Calculated properties

r²SCAN gives an interstitial nitrogen atom neighboring a hafnium-site vacancy in dihafnium silicide (I4/mcm) (remark: not checked against measurements) a formation energy relative to the most stable N site in the extreme Hf-rich limit, where a native defect has zero formation energy of 5.22 eV, a formation energy relative to the most stable N site in the extreme Si-rich limit, where a native defect has zero formation energy of 2.64 eV and a formation energy relative to the most stable N site, at the midpoint of the chemical potential range of 3.75 eV.
RPBE gives an interstitial nitrogen atom neighboring an aluminum-site vacancy in Al5W (P6_322) (Al vacancy on the 2d site) (remark: not checked against measurements; probably only metastable against splitting into two defects) a formation energy relative to the most stable N site in the extreme Al-rich limit, where a native defect has zero formation energy of 2.48 eV, a formation energy relative to the most stable N site in the extreme W-rich limit, where a native defect has zero formation energy of 2.00 eV and a formation energy relative to the most stable N site, at the midpoint of the chemical potential range of 2.24 eV.